PBEsol gives Ag3ZnAl6 (P-3m1) an electronic DOS in a window of about ±0.2 eV centered on the Fermi energy of 0.311 states/eV per atom. r2SCAN gives the (100) surface plane of MoRuGe4 (P21/m, No. 11) (12.6-Å-thick slab) an electronic DOS in a window of about ±0.2 eV centered on the Fermi energy of 0.428 states/eV per atom. r2SCAN gives K2BF6 (Cm, No. 8) an electronic DOS in a window of about ±0.2 eV centered on the Fermi energy of 0.475 states/eV per atom. r2SCAN gives Zr2ZnIn (I4/mmm, No. 139) an electronic DOS in a window of about ±0.2 eV centered on the Fermi energy of 0.713 states/eV per atom and a mean Fermi velocity ⟨v_F⟩ of 4.289 10⁵ m/s. PBEsol predicts that the (010) surface plane of Au7Ag5 (C2/m, No. 12) (8.6-Å-thick slab) (remark: doubtful) has an electronic DOS in a window of about ±0.2 eV centered on the Fermi energy of 0.345 states/eV per atom. r2SCAN predicts that the (001) surface plane of YNi2Zn4 (P42/mnm, No. 136) (10.1-Å-thick slab) has an electronic DOS in a window of about ±0.2 eV centered on the Fermi energy of 0.551 states/eV per atom. SOGGA gives the (11-20) surface plane of AuInSb (P3m1, No. 156) (6.1-Å-thick slab) an electronic DOS in a window of about ±0.2 eV centered on the Fermi energy of 0.365 states/eV per atom. PBEsol predicts that Ba3O (Cmme, No. 67) has an electronic DOS in a window of about ±0.2 eV centered on the Fermi energy of 1.216 states/eV per atom. BEEF-vdW predicts that the (100) surface plane of LaNbMnGe2 (I-4m2, No. 119) (8.1-Å-thick slab) has an electronic DOS in a window of about ±0.2 eV centered on the Fermi energy of 0.733 states/eV per atom, a near-E_F spin polarization of 12.07 % and a largest on-site spin moment of 3.181 μ_B. r2SCAN gives the (010) surface plane of Y6C2NTe3 (C2/m, No. 12) (11.3-Å-thick slab) an electronic DOS in a window of about ±0.2 eV centered on the Fermi energy of 0.402 states/eV per atom. AM05 predicts that the (11-20) surface of La6RhCo2 (P-31m) (10.4 Å film) has an electronic DOS in a window of about ±0.2 eV centered on the Fermi energy of 0.946 states/eV per atom. HSE06 gives the (100) surface plane of YPd2Au8 (C2/m, No. 12) (21.6-Å-thick slab) an electronic DOS in a window of about ±0.2 eV centered on the Fermi energy of 0.292 states/eV per atom. LDA predicts that the (110) surface plane of TaRh2Al (P4/mmm, No. 123) (8.1-Å-thick slab) has an electronic DOS in a window of about ±0.2 eV centered on the Fermi energy of 0.770 states/eV per atom. HISS gives the (001) surface plane of Au6In3Sb2 (P21/c, No. 14) (9.8-Å-thick slab) (remark: doubtful: the cells may differ in a second way, such as a distortion that only some of them made, so their differences needn't come from the stated change) an electronic DOS in a window of about ±0.2 eV centered on the Fermi energy of 0.320 states/eV per atom. PBEsol predicts that the (100) surface plane of TiAl2 (Pmmn, No. 59) (7.7-Å-thick slab) has an electronic DOS in a window of about ±0.2 eV centered on the Fermi energy of 0.884 states/eV per atom. HSE06 predicts that the (110) surface plane of B19 TiPt (Pmma, No. 51) (8.2-Å-thick slab) has an electronic DOS in a window of about ±0.2 eV centered on the Fermi energy of 0.446 states/eV per atom.